Formula & Space group & System & Theory & Remark & Result \\
\hline
InAs (indium arsenide) & F-43m & in tension along [100], other stresses relaxed & r²SCAN & - & true stress in tension at 30% strain 15.3 GPa; true stress in tension at 32.5% strain 15.5 GPa; true stress in tension at 35% strain 15.4 GPa; true stress in tension at 37.5% strain 14.5 GPa \\
A-type lanthanum oxide & - & substitutional zinc on the lanthanum site (ZnLa), net spin 3 μB at charge +2 and 2 μB at charge +1 & r²SCAN & the same atoms are lower as another defect; the spin is unsure; one charge would lose its carrier to a band; one vibration describes it poorly; such values missed their lab check & effective mode energy in charge state +2, one-dimensional +2/+1 configuration coordinate 17 meV; Huang–Rhys S of the final charge state +1 after a vertical transition at the geometry of charge state +2 23; effective mode energy in charge state +1, one-dimensional +2/+1 configuration coordinate 22 meV \\
a-In–Ga–Zn–O with cation ratio In:Ga:Zn = 3:1:1 & - & O atom (neighbours Zn at 1.85 Å (which has 4 O), Zn at 1.93 Å (4 O), In at 2.12 Å (6 O); 2.59 Å from the defect) at interstitial H (charge 0; as H on metal; nearest metals Zn at 1.7 Å, In at 1.9 Å, In at 3.4 Å, In at 3.5 Å and Zn at 3.6 Å) & HSE06 on r2SCAN geometries & a learned potential made the glass; the structure isn't a minimum in HSE06; this form is never the stable one in HSE06 & ¹⁷O isotropic hyperfine coupling constant -25.7 MHz; smallest-magnitude principal value of the ¹⁷O hyperfine tensor -2.4 MHz; ¹⁷O hyperfine principal value (intermediate in magnitude) -2.7 MHz; ¹⁷O hyperfine tensor eigenvalue of greatest magnitude -72.1 MHz \\
corundum (alumina) & - & substitutional phosphorus on the aluminum site (PAl), neutral, 1e20 defects/cm³, averaged over directions & PBEsol (partly with r2SCAN force constants) + T-matrix and Boltzmann transport & the same calculation in r2SCAN missed its lab check & LTC at 300 K with a 20 nm boundary MFP 10.7 W/m·K; LTC at 300 K with a 100 nm boundary MFP 16.7 W/m·K; LTC at 300 K with a 1000 nm boundary MFP 24.2 W/m·K \\
gas-phase dissociative electron attachment e⁻ + Hacnac → CH3C(O)CHC(CH3)NH + CH3⁻ & - & parent molecule: 4-methylamino-3-penten-2-one & B2GP-PLYP-D3(BJ)//ωB97X-D3(BJ) & not checked against measurements & thermochemical threshold Eth(0 K) 3.45 eV \\
clean TiN (100) facet & - & bis(cyclopentadienyl)ruthenium adsorbed on a full inhibitor layer of bis(dimethylamino)dimethylsilane (bound by SiMe2(NMe2)2 → SiC4H12N* + C2H6N*; 1.1 per nm²), 1.78 nm² cell & transition-state theory on optB88-vdW//r2SCAN+rVV10 & not checked against measurements; its electronic state is in doubt; with estimated vibrations & activation energy of non-dissociative desorption at 250 °C (Arrhenius) 0.62 eV; log10 of the first-order rate constant for molecular desorption in s⁻¹ at 150 °C 8.9; log10 of the first-order rate constant for molecular desorption in s⁻¹ at 250 °C 10.3; log10 of the first-order rate constant for molecular desorption in s⁻¹ at 350 °C 11.3 \\
InGaZnO4 (IGZO) & P2/m & oxygen vacancy next to a zinc vacancy (VO–VZn), Ga and Zn ordered in rows, charge +1, spin 1/2, on the O site with 2 Ga and 2 Zn at a mean 1.99 Å, about C1 symmetry, nucleus: Ga with 4 O at 1.84 to 1.96 Å, 3.84 Å from the atom with the most spin & HSE & the isotropic part lacks core polarization & smallest-magnitude principal value of the ⁶⁹Ga hyperfine tensor -8.54 MHz; intermediate-magnitude principal value of the ⁶⁹Ga hyperfine tensor -9.05 MHz; gallium-69 hyperfine parameter along the principal axis of strongest coupling -9.39 MHz \\
rock salt GaN with Ca on 8.33% of the cation sites and Hf on 8.33% of the cation sites & - & stress-free, one quasi-random Ga40Ca4Hf4N48 cell & GGA-PBEsol & the same calculation in r2SCAN+rVV10 missed its lab check & relative energy with respect to the wurtzite phase 564.7 meV per formula unit \\
e + Hf(NCO)3 → NCO + Hf(NCO)2+ + 2e (dissociative ionization, gas phase) & - & - & B2GP-PLYP-D3(BJ)//ωB97X-D3(BJ) & not checked against measurements & thermochemical threshold Eth(0 K) 12.51 eV \\
diamond cubic silicon & - & indium on a lattice site next to zinc on a lattice site (InSi–ZnSi), charge 0, spin 1/2, about Cs symmetry, nucleus: Si with 4 Si at 2.35 to 2.36 Å, 3.78 Å from the atom with the most spin, mean of 2 alike & HSE & the cell is far too small for this state & Voronoi spin population of the atom 0.013 electrons; integrated p spin density inside the atomic PAW sphere 0.006 electrons \\
F-covered amorphous HfO2 (6.7 F nm⁻²) & - & band of the antisymmetric Hf-F stretch of F bonded to two Hf (mixed with the skeletal bend at Hf bonded to five F and O; one mode per cell), 1.2 nm² cell & GGA-PBEsol & not checked against measurements; one small patch, and a learned potential made the glass & IR intensity per cell with the field normal to the surface 2.5 km/mol \\
gas-phase reaction In(SiMe3)3 → In(SiMe3)2 + SiMe3 & - & - & a collision-limit estimate on ωB97M-V//PBE0-D3(BJ) & not checked against measurements & log10(k∞,max/s⁻¹) at 200 °C -9.1; log10(k∞,max/s⁻¹) at 300 °C -4.1; log10(k∞,max/s⁻¹) at 400 °C -0.6 \\
reconstructed, initially bare β-Ga2O3(010) surface with 2.9 HF/nm² adsorbed & - & 1.37 nm² cell & r2SCAN+rVV10 & a rebuilt layer, which a real surface needn't reach & valence band maximum of the slab's upper half relative to vacuum -7.11 eV; conduction band edge of the slab's upper half on the absolute (vacuum) scale -4.11 eV \\
Mo(110) (clean surface) & - & reaction MoOCl4 → MoOCl3* + Cl* at a full inhibitor layer of acetylacetone (enol) (bound by Hacac → C5H7O2* + ½ H2; 3.3 per nm²), 1.54 nm² cell & r2SCAN+rVV10 & an unconfirmed saddle & smaller reactive Mo-Cl separation at the transition state 2.60 angstrom; longer reacting Mo-Cl distance at the transition state 2.92 angstrom \\
gaseous SiF3(OCH2CF3) & - & name: trifluoro(2,2,2-trifluoroethoxy)silane & ωB97M-V//ωB97X-D3(BJ) & not checked against measurements; the ion is at best metastable & AEA -0.25 eV; E(neutral) − E(anion) at the anion's equilibrium geometry 2.39 eV \\
rhombohedral antimony telluride & R-3m & substitutional zirconium on the antimony site (ZrSb) & r2SCAN+rVV10 & - & nearest-neighbor Zr-Te distance (charge state +1) 2.94 angstrom; displacement of Zr from the lattice site in charge state +1 0.17 angstrom \\
W(110) (clean surface) & - & reaction Hf(NMe2)4 → Hf(NMe2)3* + NMe2* (Hf(NMe2)4 = tetrakis(dimethylamido)hafnium) at a full inhibitor layer of chlorotrimethylsilane (bound by SiMe3Cl → SiC3H9* + Cl*; 2.0 per nm²), 1.48 nm² cell & optB88-vdW//r2SCAN+rVV10 & not checked against measurements; a product has no bond to the surface, and might desorb; the inhibitors move aside, over an unknown barrier & reaction energy from the separated reactants to the adsorbed products -1.28 eV \\
ZnSe (zinc selenide) & F-43m & H interstitial at the (111) coherent twin boundary, a rotation twin, charge +1 & r²SCAN & not checked against measurements & minimum segregation energy over sites in the planar fault, for the side of the polar fault on which the defect has the lower energy, negative if bound to the fault -0.015 eV; minimum segregation energy over sites near the planar fault, for the side of the polar fault on which the defect has the lower energy, negative if bound to the fault -0.033 eV \\
the gas-phase protolysis MoO2Cl2 + N2H4 → MoO2(NH2NH)Cl + HCl & - & - & transition-state theory with Eckart tunneling on ωB97M-V//ωB97X-D3(BJ) & this method missed its lab check on rates & decadic logarithm of the fraction of reactive collisions in the infinite-pressure limit at 100 °C -8.4; decadic logarithm of the fraction of reactive collisions in the infinite-pressure limit at 200 °C -7.8; decadic logarithm of the fraction of reactive collisions in the infinite-pressure limit at 300 °C -7.5; decadic logarithm of the fraction of reactive collisions in the infinite-pressure limit at 400 °C -7.2 \\
amorphous In2O3 & - & O atom (bonded to 4 In; 3.91 Å from the defect) at an O vacancy (charge 0; the missing O was bonded to 3 In; nearest metals In at 1.8 Å, In at 1.8 Å, In at 2.5 Å, In at 3.4 Å and In at 3.7 Å) & r²SCAN & not checked against measurements; a learned potential made the glass; with the core hole its sign may differ & initial-state chemical shift of the O 1s binding energy from its mean in the defect-free film 0.12 eV; initial-state chemical shift of the O 1s XPS binding energy from the same atom's defect-free value -0.16 eV \\
gas-phase reaction SnCl3(NMe2) → SnCl2(NMe2) + Cl & - & - & a collision-limit estimate on ωB97M(2)//PBE0-D3(BJ) & not checked against measurements & log10(k∞,max/s⁻¹) at 200 °C -18.9; log10(k∞,max/s⁻¹) at 300 °C -12.5; log10(k∞,max/s⁻¹) at 400 °C -8.0 \\
isolated neutral Na–Rb atom pair & - & lowest electronic state found, head-on collision, by centre-of-mass energy & scalar-relativistic Hartree-Fock & not checked against measurements & r_min at 1000 eV 0.4736 angstrom; r_min at 3000 eV 0.309 angstrom \\
Ge(111), with one H on each top Ge atom & - & etch step (*Ge)3GeF + F2(g) → (*Ge)2GeF2 + *GeF (F2 breaking the Ge-Ge back bond), 1.25 nm² cell & r2SCAN+rVV10 & - & length of the new Ge-F bond in the product (shorter of two) 1.76 Å; length of the new Ge-F bond in the product (longer of two) 1.84 Å \\
the gas-phase dissociation BBr3⁻ → BBr2⁻ + Br & - & - & ωB97M-V//ωB97X-D3(BJ) & not checked against measurements & dissociation energy at 0 K 3.35 eV \\